Calculated properties

N on O's site near the interface of amorphous Al2O3 on amorphous InGa3Zn2O8 (5.2 Å into the amorphous Al2O3 from interface 1, at a site bonded to 4 Al) was studied in HSE06 (remark: one site in one model; includes a wider rearrangement of the stack; not converged with the cell's size; this method missed its lab check), where its transition level above valence band of amorphous Al2O3 (+3/+1) equals 1.42 eV and its transition level below conduction band of amorphous Al2O3 (+3/+1) equals 4.02 eV. The mean spectrum of 8 random O atoms in non-crystalline In–Ga–Zn oxide with [In]:[Ga]:[Zn] = 2:1:1 (pristine structure from quench run 8, 1 eV line broadening, absolute energy scale set by the measured peak of ZnO) was studied in LAK with a full core hole on r2SCAN geometries (remark: not checked against measurements; a learned potential made the glass), where its peak cross-section of the O K-edge absorption (the only peak) equals 1.03 Mb. A surface Hf atom (bonded to 4 F and 4 O; 2.2 Å below the adsorbate-free surface's top heavy atom) beside intact adsorbed BuSH on fluorinated monoclinic HfO2(-111), with 18.3 F per nm² (coverage 0.76 per nm²) was studied in r2SCAN ΔSCF on r2SCAN+rVV10 geometries (remark: its lab check passed, but had no case like this; the surface is metastable, as it has a lower form; a bond of the surface opens; less sure for a transition metal in a compound), where its core-level Hf 4f7/2 binding-energy shift (relative to the substrate's own line) equals 0.96 eV, its initial-state part of the Hf 4f7/2 shift (relative to the substrate's own line) equals 0.65 eV and its final-state (screening) part of the Hf 4f7/2 shift (relative to the substrate's own line) equals 0.31 eV. The band of the Si-O stretch of O bonded to Ru and Si (the higher in wavenumber of 2 such; one mode per cell) at the reacting site after the step O-H* + O-Ru(C5H5)* → (O)2Ru* + CpH (earlier: RuCp2 binds at O-H and loses Cp as CpH) on SiO₂ (amorphous, surface OH: 4.1 nm⁻²) (supercell cross-section 1.5 nm²) was studied in rev-vdW-DF2 (remark: such values missed their lab check in r2SCAN+rVV10; one small patch, and a learned potential made the glass; the product may have lower forms), where its harmonic wavenumber equals 999 cm-1. An O atom (neighbours In at 2.03 Å (which has 5 O), In at 2.03 Å (6 O), In at 2.12 Å (5 O); 3.04 Å from the defect) at interstitial H (charge -1; as H on metal; nearest metals In at 1.7 Å, Zn at 2.2 Å, Ga at 3.0 Å, In at 3.1 Å and In at 3.5 Å) in non-crystalline In–Ga–Zn oxide with [In]:[Ga]:[Zn] = 10:1:1 was studied in LAK ΔSCF on r2SCAN geometries (remark: not checked against measurements; a learned potential made the glass; usually not the lowest form at this charge; includes a lasting rearrangement of the glass; without the cell's charged background, about 0.2 eV higher per unit of positive charge), where its core-level O 1s binding-energy shift (relative to its element's mean in the defect-free film) equals -0.45 eV. the reaction 5 MoH2Cp2(g) + Si3H8(g) → Mo5Si3(s) + 10 CpH(g) + 4 H2(g) was studied in optB88-vdW//rev-vdW-DF2 (remark: this method missed its lab check, putting depositions too far uphill), where its electronic reaction energy equals -2.36 eV, its reaction free energy with each gas at 1 bar (200 °C) equals -7.78 eV, its reaction free energy with each gas at 1 bar (300 °C) equals -8.95 eV and its reaction free energy with each gas at 1 bar (400 °C) equals -10.09 eV. the gas-phase ligand exchange Mo((CH3)3CN)2(N(CH3)2)2 + BH3 → MoH((CH3)3CN)2(N(CH3)2) + BH2N(CH3)2 was studied in transition-state theory with Eckart tunneling on ωB97M-V//ωB97X-D3(BJ) (remark: not checked against measurements; in ωB97M-V at 300 °C it's limited by collisions, so only an upper bound; overstated, as the saddle lies below the reactants), where its log10 of the rate constant in cm³ molecule⁻¹ s⁻¹ (100 °C, high-pressure limit) equals -9.2, its log10 of the rate constant in cm³ molecule⁻¹ s⁻¹ (200 °C, high-pressure limit) equals -9.2, its log10 of the rate constant in cm³ molecule⁻¹ s⁻¹ (300 °C, high-pressure limit) equals -9.1 and its log10 of the rate constant in cm³ molecule⁻¹ s⁻¹ (400 °C, high-pressure limit) equals -9.1. the reaction AlCpI* → Al(Cp)* + I* on Al/Cu-terminated η2-CuAl(001) (axes b < c < a) was studied in rev-vdW-DF2 (remark: this method missed its lab check; an adsorbate has partly split), where its activation barrier from the adsorbed reactant equals 0.33 eV.